First-principles data

compound  symmetry  method  remark  result
Y4SiSb2  I-42d, tetragonal  r2SCAN+rVV10  -  elastic stiffness C11 148 GPa; elastic stiffness C12 42.1 GPa; elastic stiffness C13 31.8 GPa; elastic stiffness C33 131 GPa; elastic stiffness C44 28.6 GPa; elastic stiffness C66 37.9 GPa
V4Cr2Al3C3  C2/c  r2SCAN meta-GGA  -  elastic stiffness C44 150 GPa; elastic stiffness C55 151 GPa; elastic stiffness C66 142 GPa; elastic stiffness C15 -1.4 GPa; elastic stiffness C25 0.8 GPa; elastic stiffness C35 0.3 GPa
Rb3K2TlF6  C2/m, monoclinic  r2SCAN meta-GGA  -  elastic stiffness C44 24.9 GPa; elastic stiffness C55 12.6 GPa; elastic stiffness C66 11.1 GPa; elastic stiffness C15 6.5 GPa; elastic stiffness C25 -3.6 GPa; elastic stiffness C35 -3.1 GPa
ordered Hf0.5Zr0.5O2  I41md, tetragonal  r2SCAN meta-GGA  -  elastic stiffness C11 384 GPa; elastic stiffness C12 237 GPa; elastic stiffness C13 66.8 GPa; elastic stiffness C33 306 GPa; elastic stiffness C44 22.3 GPa; elastic stiffness C66 177 GPa
PtSbAs  P213  r2SCAN meta-GGA  -  elastic stiffness C11 279 GPa; elastic stiffness C12 59.2 GPa; elastic stiffness C44 67.6 GPa
Y3Au2Al  P4/mmm, tetragonal  r2SCAN meta-GGA  -  elastic stiffness C11 120 GPa; elastic stiffness C12 61.1 GPa; elastic stiffness C13 66.7 GPa; elastic stiffness C33 116 GPa; elastic stiffness C44 40.0 GPa; elastic stiffness C66 48.5 GPa
Pd2In  Pnma, orthorhombic  r2SCAN meta-GGA  -  elastic stiffness C44 52.7 GPa; elastic stiffness C55 18.8 GPa; elastic stiffness C66 49.4 GPa
InSbSe3  Pnma  r2SCAN+rVV10  -  elastic stiffness C11 45.7 GPa; elastic stiffness C12 28.0 GPa; elastic stiffness C13 23.0 GPa; elastic stiffness C22 75.3 GPa; elastic stiffness C23 17.1 GPa; elastic stiffness C33 32.4 GPa
RbPd2F5  Imma, orthorhombic  r2SCAN meta-GGA  -  elastic stiffness C44 26.1 GPa; elastic stiffness C55 4.6 GPa; elastic stiffness C66 11.7 GPa
BaAgInP2  C2/m, monoclinic  r2SCAN+rVV10  elastically unstable  elastic stiffness C11 73.2 GPa; elastic stiffness C12 26.0 GPa; elastic stiffness C13 30.5 GPa; elastic stiffness C22 108 GPa; elastic stiffness C23 37.8 GPa; elastic stiffness C33 103 GPa
Sr6YGa(BO3)6  R-3, rhombohedral  r2SCAN meta-GGA  -  elastic stiffness C11 143 GPa; elastic stiffness C12 49.9 GPa; elastic stiffness C13 60.8 GPa; elastic stiffness C33 208 GPa; elastic stiffness C44 46.8 GPa; elastic stiffness C14 -1.5 GPa
HfNbO4  P21/c, monoclinic  r2SCAN meta-GGA  -  elastic stiffness C11 324 GPa; elastic stiffness C12 207 GPa; elastic stiffness C13 174 GPa; elastic stiffness C22 283 GPa; elastic stiffness C23 191 GPa; elastic stiffness C33 366 GPa
HfRh4Zn2Sn  P4/mmm, tetragonal  r2SCAN meta-GGA  -  elastic stiffness C11 291 GPa; elastic stiffness C12 121 GPa; elastic stiffness C13 179 GPa; elastic stiffness C33 226 GPa; elastic stiffness C44 97.7 GPa; elastic stiffness C66 87.9 GPa
ScPd4Pt  Cmmm, orthorhombic  r2SCAN meta-GGA  -  elastic stiffness C44 91.8 GPa; elastic stiffness C55 89.2 GPa; elastic stiffness C66 94.3 GPa
Sc3MoC3  Cmcm  r2SCAN meta-GGA  -  elastic stiffness C11 294 GPa; elastic stiffness C12 125 GPa; elastic stiffness C13 80.5 GPa; elastic stiffness C22 169 GPa; elastic stiffness C23 50.0 GPa; elastic stiffness C33 286 GPa
YSc2HfAs4  P2/m  r2SCAN meta-GGA  -  elastic stiffness C46 20.2 GPa
Y2Co2SnSiC  Cm, monoclinic  r2SCAN meta-GGA  -  elastic stiffness C44 90.1 GPa; elastic stiffness C55 54.7 GPa; elastic stiffness C66 59.2 GPa; elastic stiffness C15 4.2 GPa; elastic stiffness C25 9.5 GPa; elastic stiffness C35 -13.7 GPa
Mg3Ag8  C2/m, monoclinic  r2SCAN meta-GGA  -  elastic stiffness C46 -0.5 GPa
orthorhombic RuB2  -  r2SCAN meta-GGA  -  elastic stiffness C44 219 GPa; elastic stiffness C55 112 GPa; elastic stiffness C66 186 GPa
BiAlSe2  R-3m  r2SCAN+rVV10  -  elastic stiffness C11 113 GPa; elastic stiffness C12 41.5 GPa; elastic stiffness C13 19.8 GPa; elastic stiffness C33 225 GPa; elastic stiffness C44 5.5 GPa; elastic stiffness C14 3.7 GPa
ordered HfAs0.5P0.5  P63/mmc, hexagonal  r2SCAN meta-GGA  -  elastic stiffness C11 220 GPa; elastic stiffness C12 96.6 GPa; elastic stiffness C13 104 GPa; elastic stiffness C33 257 GPa; elastic stiffness C44 133 GPa
PdTi3Se6  R-3, rhombohedral  r2SCAN meta-GGA  -  elastic stiffness C11 126 GPa; elastic stiffness C12 36.5 GPa; elastic stiffness C13 33.5 GPa; elastic stiffness C33 88.7 GPa; elastic stiffness C44 21.3 GPa; elastic stiffness C14 -0.4 GPa
La5Pt2Si2  Cmce, orthorhombic  r2SCAN meta-GGA  elastically unstable  elastic stiffness C44 11.6 GPa; elastic stiffness C55 11.1 GPa; elastic stiffness C66 -3.3 GPa
Zn2B2O5  P-1, triclinic  r2SCAN meta-GGA  -  elastic stiffness C44 75.7 GPa; elastic stiffness C55 33.2 GPa; elastic stiffness C66 46.8 GPa; elastic stiffness C14 -9.0 GPa; elastic stiffness C15 15.1 GPa; elastic stiffness C16 -14.3 GPa
Y2SnF8  C2/m, monoclinic  r2SCAN meta-GGA  elastically unstable  elastic stiffness C11 188 GPa; elastic stiffness C12 53.9 GPa; elastic stiffness C13 47.6 GPa; elastic stiffness C22 181 GPa; elastic stiffness C23 64.2 GPa; elastic stiffness C33 147 GPa
Zr4Ta3  P6/mmm, hexagonal  r2SCAN meta-GGA  -  elastic stiffness C11 164 GPa; elastic stiffness C12 129 GPa; elastic stiffness C13 99.4 GPa; elastic stiffness C33 181 GPa; elastic stiffness C44 31.7 GPa
Sr2Pt8Ge  Amm2, orthorhombic  r2SCAN meta-GGA  -  elastic stiffness C44 53.0 GPa; elastic stiffness C55 67.2 GPa; elastic stiffness C66 55.4 GPa
Ba2LaMoO6  P21/c, monoclinic  r2SCAN+U  -  elastic stiffness C11 184 GPa; elastic stiffness C12 115 GPa; elastic stiffness C13 105 GPa; elastic stiffness C22 185 GPa; elastic stiffness C23 70.4 GPa; elastic stiffness C33 204 GPa
monoclinic La2ZnMnO6  -  r2SCAN+U  -  elastic stiffness C44 79.6 GPa; elastic stiffness C55 86.2 GPa; elastic stiffness C66 69.5 GPa; elastic stiffness C15 -5.7 GPa; elastic stiffness C25 2.8 GPa; elastic stiffness C35 0.3 GPa
CrHf3Se6  R-3, rhombohedral  r2SCAN meta-GGA  -  elastic stiffness C11 122 GPa; elastic stiffness C12 27.9 GPa; elastic stiffness C13 19.8 GPa; elastic stiffness C33 70.1 GPa; elastic stiffness C44 27.3 GPa; elastic stiffness C14 -0.4 GPa
BaAgSi2  Cmcm, orthorhombic  r2SCAN meta-GGA  -  elastic stiffness C44 44.8 GPa; elastic stiffness C55 39.2 GPa; elastic stiffness C66 46.5 GPa
C14H10CdN12S2  P21/c  r2SCAN+rVV10  -  elastic stiffness C11 51.2 GPa; elastic stiffness C12 13.9 GPa; elastic stiffness C13 8.9 GPa; elastic stiffness C22 47.7 GPa; elastic stiffness C23 10.6 GPa; elastic stiffness C33 15.4 GPa